First-principles data

Sr2Ag12Al5 [R-3m] / r²SCAN / Sr 4d PDOS at EF (states/eV/Sr atom) 0.55 / Ag 4d PDOS at EF (states/eV/Ag atom) 0.041 / Al 3p PDOS at EF (states/eV/Al atom) 0.32